Computed values

## a-Al₃O₃N, reaction Al-N + NH3 → Al-NH2 + H-N of one molecule with one Al-N bond, at one 1.91 Å bond picked as typical, with the attacked Al bonded to 1 O and 3 N, and the leaving N to 4 Al at angles of 87°, 113° and 114° to the bond
PBE0-D3(BJ) on r2SCAN+rVV10 geometries results
remark: not checked against measurements; a learned potential made the glass; other bonds change too; the search is unsure in glasses with a metal
ΔE(free molecule + empty glass → pre-reaction complex): 1.71 eV